First-principles data

- Si_i point defect near the SiO2-on-Si3N4 interface, distance 6.6 Å into a-Si3N4 from interface 2, bonding: 4 N (q = +4), 1 H + 2 N + 1 Si (q = -2): HSE (remark: one site in one model; a metastable level; the glass itself may hold the carrier; its rebonding leaves an atom further out short of a bond; the defect moves or rebonds away from this site; not converged with the cell's size; this method missed its lab check) (+3/+2) charge transition level above the a-Si3N4 VBM 0.58 eV, (+3/+2) charge transition level below the CBM of amorphous Si3N4 3.86 eV, (+3/+2) charge transition level above the a-SiO2 VBM 2.92 eV, (+3/+2) charge transition level below the CBM of amorphous SiO2 4.55 eV